Calculated properties

LDA predicts that CoIrSb2O8 (space group P-1, #2) has a density of states N(E) averaged over approximately EF ± 0.4 eV of 0.502 states/eV per atom.
HSEsol gives palladium incorporated on the nickel sublattice (Pd_{Ni}) (site 2 of 3) in Pt5Ni7 (space group C2/m, #12) (1 in 21) a density of states N(E) averaged over approximately EF ± 0.4 eV of 0.291 states/eV per atom, a spin polarisation in the vicinity of the Fermi level of -20.61 %, a total magnetization of the cell of 25.38 μB and a largest on-site spin moment of 1.221 μB.